formula	symmetry	functional	remark	result
tetragonal GeNi2SbY	I4mm, no. 107	PBEsol+DMFT	-	largest persistent d-electron local moment in the paramagnet 0.045 μ_B; largest instantaneous d-electron local moment 0.947 μ_B; quasiparticle mass renormalization 1.177
cubic Al2CuIr	Fm-3m, no. 225	PET-OMat-S (machine-learned potential)	without LO-TO splitting	top zone-centre optical mode 306 cm⁻¹
tetragonal Pd5SnY	P4/mmm, no. 123	r2SCAN meta-GGA	-	density of states N(E) averaged over approximately EF ± 0.2 eV 0.177 states/eV per atom
Ti3Cu4Ga2	P-62m	DFT (PBEsol)	-	ΔHf -0.27 eV/atom